Simulation summary

[hybrid DFT (HSE06)] Ga6Ba4O12S in #217, in the unit cell of Sr4Ga6O12S: calculated VBM–CBM gap = 3.71 eV
[hybrid DFT (HSE06)] Bi4Ba5 in #64, at 0.5 GPa: calculated VBM–CBM gap = 0.48 eV
[PBEsol+SOC] AlFe3Ge2 in #191, nonmagnetic calculation: calculated VBM–CBM gap = 0.00 eV
[hybrid DFT (HSE06)] monoclinic lanthanum orthotantalate in #14: calculated VBM–CBM gap = 4.98 eV
[OFR2] Sc2GeAt2 in #166, -2% (0001) biaxial strain: calculated VBM–CBM gap = 0.00 eV
[HSE06+D3] Hf3Br2Cl4 in P3m1, -2.25% biaxial strain in the (0001) plane: calculated VBM–CBM gap = 0.97 eV
[evGW@r²SCAN] C8H4N2 in P21/c, at 1.5 GPa: calculated VBM–CBM gap = 6.04 eV
[vdW-DF3-opt2] WNb2ZrS8 in #156: calculated VBM–CBM gap = 0.00 eV
[PBEsol+D3(BJ)] K2CAs2 in #139: calculated VBM–CBM gap = 1.24 eV
[hybrid DFT (HSE06)] InCr4Mo in #216: calculated VBM–CBM gap = 0.00 eV
[DFT-PBEsol] Sn2AgSb3 in #8: calculated VBM–CBM gap = 0.00 eV
[hybrid DFT (HSE06)] Pt3Pd3Ta2Mg4 in #123: calculated VBM–CBM gap = 0.00 eV
[sX-LDA] InB3N4 in #8: calculated VBM–CBM gap = 1.02 eV
[DFT-PBEsol] FeNi3Ag in Cmcm: calculated VBM–CBM gap = 0.00 eV
[MN15] TlAsP2S6 in #4: calculated VBM–CBM gap = 4.10 eV
[hybrid DFT (HSE06)] CsCl-type magnesia, at 16 GPa: calculated VBM–CBM gap = 5.18 eV; vs measured: MgO (Fm-3m) at ambient pressure: band gap 7.8 eV (direct)
[optB88-vdW] Co6TiGe6 in #191, -1.5% axial strain in the [0001] direction: calculated VBM–CBM gap = 0.00 eV
[HSE06+D3(BJ)] GeAsSe in #52, +1.5% (001) biaxial strain: calculated VBM–CBM gap = 2.15 eV
[hybrid DFT (HSE06)] Bi8PdZnRh2 in #65: calculated VBM–CBM gap = 0.00 eV
[hybrid DFT (HSE06)] Bi6AgCo in #148: calculated VBM–CBM gap = 0.00 eV
[DFT (r2SCAN)] ordered Mo1.5W1.5Si in #155, +1% (0001) biaxial strain: calculated VBM–CBM gap = 0.00 eV
[SCAN0] Ba2CdP2 in Cmc21: calculated VBM–CBM gap = 2.14 eV
[HSE06+D3(BJ)] C17H22O5S in #1, at 6 GPa (remark: doubtful: the cell isn't fully relaxed): calculated VBM–CBM gap = 4.43 eV
[HSEsol] Pt4Zr2HfSb4 in #121: calculated VBM–CBM gap = 1.30 eV